DFT results

We ran r2SCAN meta-GGA on CdNb6O26Ti5 (P2/m, no. 10) and found that its ρ is 4.37 g/cm^3, its decomposition energy (negative if stable) is 53 meV per atom and its E_coh is 6.55 eV atom⁻¹.